Simulation summary

Formula	Symmetry	System	Method	Remark	Result
WCl5 adsorbed at the hydroxylated (111) facet of bixbyite-structured In2O3 bearing 3.4 bridging OH groups per nm²	-	associative (non-dissociative) adsorption at 0.56 nm⁻²	HSE06-D3//r2SCAN+rVV10	not checked against measurements; the gap nearly closes, so it's sensitive to the cell and method; a bond of the surface opens	adsorption energy (negative if bound) -4.12 eV
CH(ads) → C(ads) + H(ads) on Rh(211) covered with 5.6 C atoms nm⁻²	-	surface cell area 1.07 nm²	RPBE//rev-vdW-DF2	not checked against measurements; the layer rearranges into a lower form than its reference; the layer has a lower arrangement that the search missed	reaction energy (each species adsorbed separately) 0.54 eV
alpha-Al2O3	R-3c	Cl on O's site next to Ge on Al's site, charge +1, spin 1/2, about C1 symmetry, nucleus: Cl with 3 Al at 2.12 to 2.25 Å and 1 Ge at 2.38 Å, part of the defect, 2.38 Å from the atom with the most spin	HSE06 hybrid DFT	this charge is never the stable one	quadrupole coupling eQVzz/h of ³⁵Cl 13.6 MHz; field-gradient asymmetry η 0.76; net spin on the atom (in its Voronoi cell) 0.067 electrons; net s spin on the atom (in its PAW sphere) 0.005 electrons; net p spin on the atom (in its PAW sphere) 0.036 electrons; net d spin on the atom (in its PAW sphere) 0.012 electrons
Mo substituting for Ti at the coherent interface of C54 TiSi2(001) with O-terminated α-quartz SiO2(0001)	-	one solute atom per 0.59 nm², matched at 1:1 surface cells, rotated by 0.1°, SiO2 strained by -2.9% and -3.4%, with a the shortest axis and c the longest	DFT (PBEsol)	not checked against measurements; an idealized interface, with no sites tried inside the SiO2	segregation energy from a substitutional site in bulk TiSi2 (negative if bound) (most stable site) 0.14 eV
the reaction Mo((CH3)3CN)2Cl2* + Si* → Mo((CH3)3CN)2Cl* + SiCl* on Mo(110) precovered with 11.4 Si per nm²	-	1.75 nm² cell	harmonic transition-state theory on RPBE//rev-vdW-DF2	the surface itself rearranges; an adsorbed state may be short-lived; may be too fast, as any rise to the separated fragments isn't counted	log10 of the forward rate constant in s⁻¹ (200 °C, per site at unit coverages) 7.4; log10 of the forward rate constant in s⁻¹ (300 °C, per site at unit coverages) 8.3; log10 of the forward rate constant in s⁻¹ (400 °C, per site at unit coverages) 9.0
gaseous GeH3(OMe)	-	name: methoxygermane	binary-encounter-Bethe (BEB) theory on G0W0 levels//ωB97X-D3(BJ)	this method missed its lab check	peak total electron-impact ionization cross section 9.31 Å²
the aqueous half-reaction [TiF5(H2O)]⁻ + e⁻ ⇌ [TiF5(H2O)]²⁻	-	-	r2SCAN-D4/SMD//B3LYP-D4 with no outer waters and a literature proton hydration energy	the same calculation in ωB97M-V/SMD missed its lab check; the method's mean absolute error on like measurements is 0.26 V	standard reduction potential vs SHE -1.79 V
Hf (hafnium metal)	P6_3/mmc, no. 194	Li diffusion by exchange with a vacancy, on the Hf sublattice, in a pair with one Hf vacancy	PBEsol on r2SCAN geometries	not checked against measurements	migration barrier (within the (001) plane) 0.83 eV; upper bound on the migration barrier (in all three dimensions) 0.95 eV; top of the highest hop in which the guest moves (above the lowest guest-vacancy pair) 0.62 eV; solute-vacancy binding energy (positive if they attract) 0.02 eV
Ir(CH2CHCH2)(CO)3* → Ir(CH2CHCH)(CO)3* + H* on Ir(111) precovered with 7.4 O/nm²	-	surface cell area 1.61 nm²	harmonic transition-state theory on rev-vdW-DF2	this method missed its lab check on clean surfaces' barriers; a ligand is bound by another atom than usual; an adsorbed state may be short-lived; the barrier may be far too high, as the path may not begin at the reactant's lowest pose; may be too fast, as any rise to the separated fragments isn't counted	log10 of the forward rate constant in s⁻¹ (200 °C) 0.6; log10 of the forward rate constant in s⁻¹ (300 °C) 2.8; log10 of the forward rate constant in s⁻¹ (400 °C) 4.4
splitting of ScF2(H2O)-OSc(OH)2(H2O) (Sc2O3 model cluster) at the Sc–O bond by H2O2 (its O–O bond remaining unbroken) under aqueous conditions	-	explicit solvation by 3 further H2O, 1 mol dm⁻³ etchant, mechanism in which the metal first coordinates the new ligand	ωB97M-V/SMD//B3LYP-D4	this method missed its lab check; includes the metal's uptake of water; the metal may hold too few waters; forms with a further bridge, which can be much lower, were left out	electronic energy of the reactant complex relative to the separated reactants -161.3 kJ/mol; electronic energy of the first transition state relative to the separated reactants (Sc-O forms) -142.1 kJ/mol; electronic energy of the first intermediate relative to the separated reactants (with the bond whole and a new group other than water on the metal) -156.8 kJ/mol; electronic energy of the second transition state relative to the separated reactants (H transfer) -151.2 kJ/mol; electronic energy of the second intermediate relative to the separated reactants (with the bond whole and a new group other than water on the metal) -173.3 kJ/mol; electronic energy of the third transition state relative to the separated reactants (H transfer) -161.6 kJ/mol
HfZrO4 (hafnium zirconate)	Pc, no. 7	Y-H pair (Y_{Hf}–H_{i}), polar orthorhombic phase, Hf and Zr in alternate (001) planes, charge 0, atom: Y with 7 O at 2.15 to 2.34 Å, part of the defect	HSE06 ΔSCF on r2SCAN geometries	such values missed their lab check, which had only other elements	core-level Y 3d binding-energy shift (relative to Y on Hf's site at charge -1) 0.27 eV
amorphous In-Zn-O with In:Zn = 1:5	-	Zn atom (bonded to 4 O at 1.96 to 1.99 Å), pristine, quenched model 5	r2SCAN meta-GGA	such values missed their lab check; a learned potential made the glass	quadrupole coupling C_Q of ⁶⁷Zn 25.5 MHz; field-gradient asymmetry η 0.27